| formula | space group | case | theory | E_vac − E_VBM [eV] |
|---|---|---|---|---|
| Cu₂CdSnSeS₃ | #8 | (201̄) slab, outermost layer Cu₂SeS, subsurface CdSnS₂, from the bulk band edges | r2SCAN | 5.66 |
| half-Heusler ScNiSb | F-43m | (100) surface, ending in Ni over ScSb, from the bulk band edges | r2SCAN | 3.76 |